Calculated properties

MgS2Te2Zn3 [R3m, rhombohedral] by r²SCAN -> formation enthalpy -0.8 eV/atom
BiIn4 [P-3m1, trigonal], under uniaxial strain of +0.8% in the [1-100] direction by MACE-MPA-0 (machine-learned potential) -> energy relative to the unstrained structure 0.061 meV/atom, uniaxial tensile stress (negative in compression) 0.093 GPa
Ga4PSb3 [P-43m, cubic], uniaxial ε_[111] = -4.5%, ε_⊥ = 0 by r²SCAN -> N(E) within ~0.2 eV of E_F 0.012 states/eV per atom, energy relative to the unstrained structure 21.80 meV/atom, uniaxial tensile stress (negative in compression) -5.990 GPa
GeNiPt [P4/nmm, tetragonal] by r²SCAN -> density ρ 13.31 g cm⁻³, nearest-neighbor distance averaged over all atoms 2.391 Å, a-axis lattice constant 3.641 Å, unit-cell parameter c 6.145 Å, ⟨d⟩ from the Pt site to its 13 NNs 2.843 Å
zinc-blende SiGe [F-43m], +1.5% uniaxial strain along [110] by HSE06 -> computed E_gap 1.0 eV [observed: Si0.5Ge0.5 (alloy, amorphous): optical gap 1.45 eV (film, hydrogenated a-Si,Ge:H, about 50 at.% Ge, glow discharge, Tauc plot)]
OsTlOCl4 [C2/m] by LDA (remark: doubtful: it includes the strain energy of another functional's geometry) -> formation enthalpy -1.0 eV/atom
Al5PSb4 [I-4, tetragonal] by GGA-PBEsol -> n_∞ (orientational average) 3.377
BaCa3Se4 [P6_3/mmc, hexagonal] by GGA-PBEsol -> average volume per atom 27 Å^3/atom
Ge3Si [P-3m1, trigonal] by HSE06 -> computed minimum vertical band gap 0.886 eV
ClGa [Cmcm, orthorhombic] by rVV10 -> a-axis lattice constant 3.786 Å, unit-cell parameter c 4.784 Å, density ρ 3.385 g cm⁻³, nearest-neighbor distance averaged over all atoms 2.462 Å, shortest Cl–neighbor distance in the first coordination shell 2.462 Å, maximum distance from Cl to its first-shell neighbors 2.462 Å
Ag3K3Sb2 [R-3m, rhombohedral] by GGA-PBEsol (remark: doubtful) -> static dielectric constant ε_0 14
AuHfZn2 [F-43m, cubic] by GGA-PBEsol -> lowest q = 0 optical phonon frequency ν_opt (minus sign if imaginary) 117.7 cm^-1
As2GeMgO8 [C2/m, monoclinic] by DD-RSH-CAM -> computed E_gap 6.1 eV
Na4Be4AsP3 [I4mm], at 3 GPa by r²SCAN -> a-axis lattice constant 5.292 Å, unit-cell parameter c 13.11 Å, density ρ 2.677 g cm⁻³, nearest-neighbor distance averaged over all atoms 2.442 Å, shortest As–neighbor distance in the first coordination shell 2.323 Å, maximum distance from As to its first-shell neighbors 2.323 Å
CuPPtS2 [Cmc2_1, orthorhombic] by HISS -> computed E_gap 1.3 eV
CoPd2Al3 [P4/mmm] by LDA+SOC -> magnetization M 0.1 μB/atom
CoFe2Ga2Rh3 [Fmmm, orthorhombic] by MACE-MPA-0 (machine-learned potential) -> transverse wave speed c_T in a polycrystalline solid 2.813 km s⁻¹, Debye temperature from elastic constants 395.3 K
HfNPtZr [P-6m2, hexagonal] by GGA-PBEsol -> average volume per atom 15 Å^3/atom
Al4As4InP [R3m, rhombohedral], under uniaxial strain of -1.5% in the [0001] direction by GGA-PBEsol (remark: doubtful) -> direction-averaged optical dielectric constant 9.962, n_∞ (orientational average) 3.156
AsBGa3N3 [P3m1, trigonal] by HSE06 -> CBM effective mass 0.21 m₀
AlGa2InSb4 [I-42m, tetragonal] by sX-LDA -> computed E_gap 0.7 eV
AgGaCl3Br [P1], +2% uniaxial strain along [100], other dimensions held by GGA-PBEsol -> lowest q = 0 optical phonon frequency ν_opt (minus sign if imaginary) 25.58 cm^-1
BMgPdRh2 [P4/mmm, tetragonal] by SevenNet-l3i5 (machine-learned potential) -> elastic stiffness c44 27.31 GPa, Voigt-Reuss-Hill Poisson ratio ν_VRH 0.370, longitudinal sound velocity v_l (polycrystalline) 5.313 km s⁻¹, transverse wave speed c_T in a polycrystalline solid 2.410 km s⁻¹, Debye temperature from elastic constants 334.9 K
Cl6Na2RbRh [R3, rhombohedral] by GGA-PBEsol -> K_0 14 GPa